Formula, Symmetry, Functional, Crystal elongation from the Wulff construction, Equilibrium crystal shape (ECS) flatness, Largest {hkl} Wulff area fraction [%], Weighted surface energy of the Wulff shape [J/m²], Energy of formation of a 5 nm nanocrystal [eV per atom], Sphericity of the equilibrium crystal shape
Hf3Zr3N, No. 227, DFT-r2SCAN, 1, 1, 40, 1.282, -0.112, 0.96
layered perovskite Sr2MoO4, -, DFT-r2SCAN, 1, 1.18, 33, 1.074, -2.621, 0.91